Simulation summary

* GeSiC2 (P-4m2), point defect In_Ge, on 1 of 8 sublattice sites: HSE (remark: doubtful) net magnetic moment of the simulation cell (spin only) 0.000 Bohr magnetons, largest local magnetic moment (spin contribution) 0.000 Bohr magnetons
* WO3 (Pm-3m), neutral O vacancy, 32-atom cell: vdW-DF-C09 (remark: doubtful: the moment doesn't fit the electron count, so bands are partly filled on this k-mesh) net magnetic moment of the simulation cell (spin only) 0.641 Bohr magnetons, largest local magnetic moment (spin contribution) 0.112 Bohr magnetons
* YSc2N3 (C2/m), neutral Sc vacancy (site 1 of 2), 24-atom cell: mBJ (remark: doubtful) net magnetic moment of the simulation cell (spin only) 3 Bohr magnetons
* Pb3ZrTi2O9 (Pm), Sb substituting for Pb (4-fold site), 1 in 6: HSE (remark: doubtful) net magnetic moment of the simulation cell (spin only) 1 Bohr magnetons
* WMoS4 (R3m), neutral point defect V_W, 24 atoms per supercell: HSE (remark: doubtful) net magnetic moment of the simulation cell (spin only) 0.000 Bohr magnetons
* nickel orthosilicate (Ni2SiO4) (Fd-3m), point defect Sb_Si, on 1 of 4 sublattice sites: r²SCAN net magnetic moment of the simulation cell (spin only) 15.04 Bohr magnetons, largest local magnetic moment (spin contribution) 1.639 Bohr magnetons
* alumina (Al2O3) (R3m), point defect Cd_Al (5-fold site), on 1 of 14 sublattice sites: GGA-PBE net magnetic moment of the simulation cell (spin only) 0.924 Bohr magnetons, largest local magnetic moment (spin contribution) 0.196 Bohr magnetons
* Al3InN4 (P-43m), neutral point defect N_i, 32 atoms per supercell: GGA-PBE net magnetic moment of the simulation cell (spin only) 1 Bohr magnetons, largest local magnetic moment (spin contribution) 0.279 Bohr magnetons
* Sc2InGaO6 (R3), neutral point defect V_Sc (site 1 of 2), 40 atoms per supercell: GGA-PBEsol net magnetic moment of the simulation cell (spin only) 3 Bohr magnetons, largest local magnetic moment (spin contribution) 0.451 Bohr magnetons
* AgScS2 (R3m), point defect Sb_S (6-fold site), on 1 of 14 sublattice sites: r²SCAN net magnetic moment of the simulation cell (spin only) 1.001 Bohr magnetons, largest local magnetic moment (spin contribution) 0.198 Bohr magnetons
* HInO2 (Pmn21), neutral In vacancy, 32-atom cell: GGA-PBEsol net magnetic moment of the simulation cell (spin only) 3 Bohr magnetons, largest local magnetic moment (spin contribution) 0.558 Bohr magnetons
* Al3PAs2 (C222), neutral point defect V_As (site 2 of 3), 24 atoms per supercell: revPBE+D3 (remark: doubtful) net magnetic moment of the simulation cell (spin only) 0.259 Bohr magnetons, largest local magnetic moment (spin contribution) 0.058 Bohr magnetons
* alpha-silicon nitride (P31c), neutral point defect V_Si (site 2 of 2), 28 atoms per supercell: GGA-PBE net magnetic moment of the simulation cell (spin only) 4 Bohr magnetons, largest local magnetic moment (spin contribution) 0.602 Bohr magnetons
* Al2AsP (P-4m2), neutral P vacancy, 64-atom cell: GGA-PBE net magnetic moment of the simulation cell (spin only) 1 Bohr magnetons, largest local magnetic moment (spin contribution) 0.126 Bohr magnetons
* Sr2CrO4Cl (Pbcm), neutral point defect V_O (site 2 of 2), 32 atoms per supercell: r²SCAN net magnetic moment of the simulation cell (spin only) 6 Bohr magnetons
* BiAl3O6 (R3), Ge substituting for Bi, 1 in 4: PBEsol+D3 net magnetic moment of the simulation cell (spin only) 1 Bohr magnetons, largest local magnetic moment (spin contribution) 0.281 Bohr magnetons
* MgMn3F8 (Immm), neutral O interstitial, 24-atom cell: GGA-PBE net magnetic moment of the simulation cell (spin only) 9.999 Bohr magnetons
* tetragonal barium titanate, neutral point defect V_Ba, 30 atoms per supercell: PW91 (remark: doubtful) net magnetic moment of the simulation cell (spin only) 0.407 Bohr magnetons, largest local magnetic moment (spin contribution) 0.051 Bohr magnetons
* InGa7Se8 (Pm), point defect Cl_Se (site 8 of 8), 6.25% Cl-doped: DFT-LDA (remark: doubtful: the moment doesn't fit the electron count, so bands are partly filled on this k-mesh) net magnetic moment of the simulation cell (spin only) 0.601 Bohr magnetons, largest local magnetic moment (spin contribution) 0.188 Bohr magnetons
* In3AlO6 (R3), neutral Al vacancy, 40-atom cell: GGA-PBEsol net magnetic moment of the simulation cell (spin only) 3 Bohr magnetons, largest local magnetic moment (spin contribution) 0.280 Bohr magnetons
* SnSi5C6 (P3m1), neutral Si vacancy (site 3 of 5), 48-atom cell: GGA-PBE (remark: doubtful) net magnetic moment of the simulation cell (spin only) 0.249 Bohr magnetons, largest local magnetic moment (spin contribution) 0.185 Bohr magnetons
* Ge5SnN8 (Pm), neutral point defect V_N (site 4 of 8), 28 atoms per supercell: r²SCAN (remark: doubtful: the moment doesn't fit the electron count, so bands are partly filled on this k-mesh) net magnetic moment of the simulation cell (spin only) 0.544 Bohr magnetons, largest local magnetic moment (spin contribution) 0.036 Bohr magnetons
* HgZnSiSe4 (I-4), point defect Bi_Si, on 1 of 5 sublattice sites: GGA-PBE net magnetic moment of the simulation cell (spin only) 1 Bohr magnetons, largest local magnetic moment (spin contribution) 0.213 Bohr magnetons
* manganese chromite (MnCr2O4) (F-43m), neutral point defect V_Mn (site 2 of 2), 28 atoms per supercell: PW91+U net magnetic moment of the simulation cell (spin only) 27 Bohr magnetons, largest local magnetic moment (spin contribution) 4.507 Bohr magnetons
* CsGaS2-mC16, neutral point defect V_Ga, 32 atoms per supercell: GGA-PBEsol net magnetic moment of the simulation cell (spin only) 1 Bohr magnetons, largest local magnetic moment (spin contribution) 0.244 Bohr magnetons
* TaNbO5 (P2/m), point defect F_O (next to 2 Nb), on 1 of 20 sublattice sites: GGA-PBE (remark: doubtful) net magnetic moment of the simulation cell (spin only) 0.263 Bohr magnetons, largest local magnetic moment (spin contribution) 0.045 Bohr magnetons
* Zn3In2O6 (R3m), point defect Al_Zn (site 3 of 3), 16.7% Al-doped: AM05 (remark: doubtful) net magnetic moment of the simulation cell (spin only) 0.121 Bohr magnetons, largest local magnetic moment (spin contribution) 0.057 Bohr magnetons
* InCrO2Cl2 (Pmm2), Zn substituting for Cr, 1 in 4: DFT-LDA net magnetic moment of the simulation cell (spin only) 8 Bohr magnetons, largest local magnetic moment (spin contribution) 2.842 Bohr magnetons
* GeSi11 (Pmm2), neutral point defect V_Si (site 3 of 7), 24 atoms per supercell: DFT-LDA (remark: doubtful) net magnetic moment of the simulation cell (spin only) 0.000 Bohr magnetons
* CaSnF6 (R-3), point defect In_Sn, on 1 of 4 sublattice sites: GGA-PBE net magnetic moment of the simulation cell (spin only) 1 Bohr magnetons, largest local magnetic moment (spin contribution) 0.126 Bohr magnetons
* Ga4P3As (Amm2), neutral point defect Ga_P (site 1 of 2), 32 atoms per supercell: r2SCAN+D3(BJ) (remark: doubtful: the moment doesn't fit the electron count, so bands are partly filled on this k-mesh) net magnetic moment of the simulation cell (spin only) 0.796 Bohr magnetons, largest local magnetic moment (spin contribution) 0.097 Bohr magnetons
* HfZrSi2O8 (I-4m2), neutral point defect V_Si (site 2 of 2), 48 atoms per supercell: GGA-PBEsol net magnetic moment of the simulation cell (spin only) 4 Bohr magnetons, largest local magnetic moment (spin contribution) 0.772 Bohr magnetons